Formula  Symmetry  Functional  Result
PdIn₂  I4/mcm, #140  r2SCAN meta-GGA  average Bader charge of Pd -0.72 e; average Bader charge of In 0.36 e
Na2MnF5  P21/c  r²SCAN+U  avg. Bader vol. (Na) 8.4 Å^3; avg. Bader vol. (Mn) 7.6 Å^3; avg. Bader vol. (F) 15.6 Å^3
Th₆IrCl₁₅  Im-3m, #229  r²SCAN+rVV10  minimum Th–Cl interatomic distance 2.80 Å; minimum Th–Ir interatomic distance 2.80 Å
Ca₂Pd₆BAs  Pmmn, #59  r2SCAN meta-GGA  n(As 4p) per atom summed over filled states 3.9; EF-referenced center of mass of the occupied As 4p partial DOS -3.90 eV